With HISS, we obtain for a Ba–vacancy defect pair (BaHf–VO) in monoclinic hafnium oxide (space group No. 14) (O sublattice position coordinated by 3 Hf atoms, mean separation 2.08 Å, total spin magnetization 1 μB (charge state -1), 0 μB (charge state -2)) (remark: such values missed their lab check) a Franck–Condon shift d$_{FC}$ in charge state -1, from the geometry of charge state -2 of 1.03 eV, a Huang–Rhys factor S for relaxation in charge state -1 from the geometry of charge state -2 of 32, a ħω_eff, charge state q = -1, along the -1/-2 configuration coordinate of 26 meV, a Franck–Condon shift d$_{FC}$ in charge state -2, from the geometry of charge state -1 of 0.95 eV, a Huang–Rhys factor S for relaxation in charge state -2 from the geometry of charge state -1 of 30 and a ħω_eff, charge state q = -2, along the -1/-2 configuration coordinate of 25 meV.